First-principles data

r2SCAN on r2SCAN+rVV10 geometries run on bare Rh(111), surface Rh atom (bonded to 9 Rh, and to Ge and Cl of the adsorbate; 0.1 Å above the adsorbate-free surface's top heavy atom; one of 2 alike) beside reacted GeCl4 (split into Ge (on Rh) and 4 × Cl (on Rh)), coverage 1.01 per nm² (remark: other products may be lower) finished: ground-state q_Bader(Rh) = -0.03 e, Rh Bader charge (core-hole state, incl. hole charge) = -0.13 e